Simulation summary

Within RPBE//rev-vdW-DF2, the reaction MoOCl4* → MoOCl3* + Cl* on Mo(110) precovered with 10.7 O per nm² (1.12 nm² cell) (remark: the layer has a lower arrangement that the search missed; the barrier may be far too high, as the path may not begin at the reactant's lowest pose; the layer rearranges into a higher form than its reference, and a lower one may exist; a lower path, on which other bonds change too, may exist) is found to have an energy of the transition state relative to the gas-phase reactant of -0.05 eV.
the reaction Ru(dmbd)(CO)3* → Ru(dmbd)(CO)2* + CO* on Ru(0001) precovered with 0.6 dmbd per nm² (1.59 nm² cell, dmbd: 2,3-dimethylbutadiene) was studied in RPBE//rev-vdW-DF2, where its energy of the transition state relative to the gas-phase reactant equals -0.80 eV and its energy of the transition state less that on the clean surface, both relative to the gas equals 0.15 eV.
Within optB88-vdW//rev-vdW-DF2, the reaction BH3* → BH2* + H* on Rh(111) precovered with 4.0 Cl per nm² (1.01 nm² cell) (remark: the same calculation in rev-vdW-DF2 missed its lab check on clean surfaces' barriers; any barrier to entering the layer is left out) is found to have an energy of the transition state relative to the gas-phase reactant of -2.04 eV.
the reaction SiHI3* → SiI3* + H* on Si-terminated tetragonal MoSi2(112) was studied in RPBE//rev-vdW-DF2 (remark: further bonds break past the saddle), where its energy of the transition state relative to the gas-phase reactant equals 0.55 eV.
SiH₂Cl₂(ads) → SiH₂Cl(ads) + Cl(ads) on the Ir(111) surface was studied in r2SCAN+rVV10//rev-vdW-DF2 (remark: the same calculation in rev-vdW-DF2 missed its lab check; it probably has a faster way to split; only an estimate, as no saddle converged; a reactant or product has no intact minimum), where its energy of the transition state relative to the gas-phase reactant equals -0.48 eV.